Relaxed structures from a DFT study of the reaction HCHO* → CH2* + O* on Ir(111) precovered with 2.9 CH2CHCH2 per nm²

They can include metastable forms and reference structures, such as a clean host or a free molecule. Learned potentials proposed many of the starting structures, and made any amorphous part.

A slab (C9H15Ir96), relaxed in rev-vdW-DF2 with the first 64 atoms held:
120
Lattice="10.9144 0 0 -5.4572 9.4522 0 0 0 27.5" pbc="T T F"
Ir 1.364 0.788 6
Ir 4.093 0.788 6
Ir 6.822 0.788 6
Ir 9.55 0.788 6
Ir 0 3.151 6
Ir 2.729 3.151 6
Ir 5.457 3.151 6
Ir 8.186 3.151 6
Ir -1.364 5.514 6
Ir 1.364 5.514 6
Ir 4.093 5.514 6
Ir 6.822 5.514 6
Ir -2.729 7.877 6
Ir 0 7.877 6
Ir 2.729 7.877 6
Ir 5.457 7.877 6
Ir 0 0 8.228
Ir 2.729 0 8.228
Ir 5.457 0 8.228
Ir 8.186 0 8.228
Ir -1.364 2.363 8.228
Ir 1.364 2.363 8.228
Ir 4.093 2.363 8.228
Ir 6.822 2.363 8.228
Ir -2.729 4.726 8.228
Ir 0 4.726 8.228
Ir 2.729 4.726 8.228
Ir 5.457 4.726 8.228
Ir -4.093 7.089 8.228
Ir -1.364 7.089 8.228
Ir 1.364 7.089 8.228
Ir 4.093 7.089 8.228
Ir 0 1.575 10.456
Ir 2.729 1.575 10.456
Ir 5.457 1.575 10.456
Ir 8.186 1.575 10.456
Ir -1.364 3.938 10.456
Ir 1.364 3.938 10.456
Ir 4.093 3.938 10.456
Ir 6.822 3.938 10.456
Ir -2.729 6.301 10.456
Ir 0 6.301 10.456
Ir 2.729 6.301 10.456
Ir 5.457 6.301 10.456
Ir -4.093 8.665 10.456
Ir -1.364 8.665 10.456
Ir 1.364 8.665 10.456
Ir 4.093 8.665 10.456
Ir 1.364 0.788 12.684
Ir 4.093 0.788 12.684
Ir 6.822 0.788 12.684
Ir 9.55 0.788 12.684
Ir 0 3.151 12.684
Ir 2.729 3.151 12.684
Ir 5.457 3.151 12.684
Ir 8.186 3.151 12.684
Ir -1.364 5.514 12.684
Ir 1.364 5.514 12.684
Ir 4.093 5.514 12.684
Ir 6.822 5.514 12.684
Ir -2.729 7.877 12.684
Ir 0 7.877 12.684
Ir 2.729 7.877 12.684
Ir 5.457 7.877 12.684
Ir 2.729 0.002 14.924
Ir 4.085 2.347 14.896
Ir 6.833 2.349 14.88
Ir -1.336 2.359 14.898
Ir 1.379 2.36 14.919
Ir -2.704 4.723 14.9
Ir 0.012 4.715 14.925
Ir 2.713 4.716 14.933
Ir 5.464 4.726 14.895
Ir -4.083 7.101 14.895
Ir -1.36 7.1 14.884
Ir 1.373 7.087 14.893
Ir 4.099 7.093 14.894
Ir 0.01 9.433 14.93
Ir 2.74 9.437 14.93
Ir 5.457 9.441 14.948
Ir 5.505 1.61 17.046
Ir -2.712 6.276 17.042
Ir 0.023 1.555 17.053
Ir 2.791 1.589 17.145
Ir 8.196 1.61 17.054
Ir 4.139 3.943 17.063
Ir 6.836 3.93 17.068
Ir -0.007 6.332 17.05
Ir 2.75 6.276 17.051
Ir 5.481 6.27 17.058
Ir -1.371 3.946 17.175
Ir -4.075 8.615 17.158
Ir -1.367 8.65 17.18
Ir 1.349 8.679 17.184
Ir 4.127 8.67 17.196
Ir 1.387 3.954 17.282
C 3.269 1.151 19.183
C -3.472 8.493 19.201
C -2.115 9.112 19.17
C 0.373 3.398 19.282
C -1.008 3.902 19.27
C 2.767 8.019 19.274
C 1.479 8.658 19.323
C 4.037 8.681 19.34
C 1.528 4.222 19.417
H 2.787 6.919 19.36
H 4.209 1.636 19.492
H 0.495 2.318 19.451
H -3.477 7.451 19.552
H 6.927 0.232 19.71
H 9.481 0.258 19.721
H -1.731 3.216 19.731
H -1.109 4.921 19.67
H 1.36 5.262 19.714
H 0.666 8.035 19.712
H 4.858 8.073 19.727
H 2.436 1.541 19.793
H 2.453 3.785 19.801
H -1.358 8.654 19.831
H -4.205 9.09 19.77
